formula, symmetry, system, functional, result
MnMoAs₂Cl₂, Cm, (001) plane strained biaxially by +2.4%, rev-vdW-DF2, lattice constant a 11.93 Å; lattice constant b 3.373 Å; lattice constant c 5.829 Å; density 5.264 g/cm³; mean distance to the nearest neighbour 2.459 Å; shortest distance from As to its first shell of neighbours 2.404 Å
Ti₂CoCu, P4/mmm, -, DFT (PBEsol), volume 13.3 Å³ per atom
Pd₄Ni₄Ge₃Si₅, Pm, fixed Co₄Ni₄Ge₃Si₅ cell, DFT (PBEsol), density of states within about 0.4 eV of the Fermi level 0.267 states/eV per atom
TiBiAl₂O₆, R3, fixed TiBiFe₂O₆ cell, revPBE, density of states within about 0.2 eV of the Fermi level 0.534 states/eV per atom; spin polarisation near the Fermi level 100 %; largest spin moment on one atom 0.759 μB